formula, symmetry, system, method, remark, result
orthorhombic Cu₂SiSeTe₂, Cmc2₁, -, MACE-MPA-0 (machine-learned potential), -, cell volume per atom 25 Å3/atom
rhombohedral Ga₂In₃As₂Sb₃, R3m, "(112̄0) slab, 8.8 Å film", HSE06, -, calculated bandgap 1.3 eV
monoclinic AlGa₂Sr₂, C2/m, -, MACE-MPA-0 (machine-learned potential), -, cell volume per atom 27 Å3/atom
tetragonal HgAg₂SiS₄, I4̄2m, "indium substitutional on mercury, 1 in 4", r2SCAN+D3(BJ)-ATM, doubtful, total spin moment m_s of the cell 0.467 Bohr magnetons; maximum site-projected spin moment 0.112 Bohr magnetons
tetragonal PdFeP, P4/nmm, "sulfur substitutional on phosphorus, 1 in 8", r²SCAN, -, electronic DOS in a window of about ±0.4 eV centered on the Fermi energy 0.851 states/eV per atom
ScNbSi, P4/nmm, -, BLYP, -, electronic DOS in a window of about ±0.2 eV centered on the Fermi energy 1.008 states/eV per atom
monoclinic B₂S₂O₉, C2, "2D sheet, 1 layer", SOGGA, -, CBM depth below vacuum 2.1 eV
trigonal SiBiTe₃, P3̄1m, "2D sheet, 1 layer", r2SCAN+rVV10, doubtful: it includes the strain energy of another functional's geometry, formation energy -0.1 eV/atom